MgPtO3 in Cmcm by GAM → electron band mass 1.38 m0
CaMg2Sb2 in P-3m1, (0001) in-plane biaxial strain of +2% by DFT-LDA → electron band mass 0.29 m0
Na4Be4AsP3 in Imm2 by HSE06 hybrid DFT (remark: doubtful) → electron band mass 0.53 m0
NaTlCaS2 in C2/m by r2SCAN meta-GGA → electron band mass 0.51 m0
CdAlPSe in R3m by r2SCAN meta-GGA → electron band mass 0.15 m0
K2TeI4 in I4/mmm by BEEF-vdW → electron band mass 0.52 m0
CaFe2S4 in I4/m by HSE03 (remark: doubtful) → electron band mass 1.97 m0
GaAlSb2 in I-42d by r2SCAN meta-GGA → electron band mass 0.16 m0
Pb4CdS3Se2 in R3m by LAK (remark: doubtful) → electron band mass 0.28 m0
AgCoS2 in C2/m by r2SCAN meta-GGA (remark: doubtful) → electron band mass 0.43 m0
NaHSe in R-3m by GGA-PBEsol → electron band mass 0.29 m0
Cd4HgTe5 in I-4m2 by r2SCAN meta-GGA → electron band mass 0.07 m0
Sb2PS2 in C2/m by r²SCAN+SOC → electron band mass 0.20 m0
CdMgAsO4F in C2/c by r2SCAN meta-GGA → electron band mass 0.36 m0
RbPCl3F in P1 by r2SCAN meta-GGA (remark: doubtful) → electron band mass 1.98 m0
KAuGe2 in P4/mmm by r2SCAN meta-GGA → electron band mass 0.39 m0